## AlAsIn₃P₃ in P3m1, (0001) biaxial strain, ε = -2.25%
hybrid DFT (HSE06) results
lattice parameter a: 4.028 Å
cell length c: 13.73 Å
ρ: 4.642 g/cc
average distance from each atom to its closest neighbor: 2.473 Å
minimum first-shell coordination distance d_min of Al: 2.367 Å
longest Al–neighbour distance in the first coordination sphere: 2.433 Å

## Al₃As₂Ga₃Sb₄ in P3m1
PET-OMat-S+D3(BJ) (machine-learned potential) results
GH: 29.50 GPa
E_Hill: 75.15 GPa
C11: 96.90 GPa
C12: 39.32 GPa
C13: 26.28 GPa
C33: 121.1 GPa

## AlGaTe₂ in Cm, +3% (001) biaxial strain, out-of-plane dimension fixed
HSE06+D3 results
computed energy band gap: 1.23 eV

## AlGa₃NP₃ in Amm2
SevenNet-0 (machine-learned potential) results
remark: without LO-TO splitting
maximum zone-center phonon frequency (no LO-TO splitting): 376 cm-1

## Sc4FeSeS2 in P2/m
r2SCAN+rVV10 results
mean density of states in a window of roughly ±0.2 eV centred on EF: 0.164 states/eV per atom

## Fe₇Hf₄MnTa₄ in P4̄3m
DFT (PBEsol) results
magnetic moment per atom: 0.17 μB per atom

## BPRu₂Sc in Cmcm
DFT (r2SCAN) results
mean density of states in a window of roughly ±0.2 eV centred on EF: 0.449 states/eV per atom
GH: 65.86 GPa
E_Hill: 178.1 GPa
Poisson's ratio (Hill): 0.352
longitudinal sound speed in the polycrystalline material: 6.531 km s⁻¹
polycrystalline transverse sound velocity: 3.119 km s⁻¹

## K2BiRuO6 in Fm-3m
DFT (LDA) results
mean density of states in a window of roughly ±0.2 eV centred on EF: 0.742 states/eV per atom
maximum local spin moment: 0.000 Bohr magnetons

## BaCaPb in Pnma, at 4 GPa
BLYP results
computed direct band gap: 0.210 eV

## Ba₂CsP₂Rb in P4̄m2
hybrid DFT (HSE06) results
computed energy band gap: 1.43 eV

## CaMgPH in R-3m, -1% biaxial strain in the (0001) plane
DFT (r2SCAN) results
cell volume per atom: 18.3 Å3/atom

## C₄Ta₇Zr in Pm
DFT (PBEsol) results
ΔEf: -0.63 eV per atom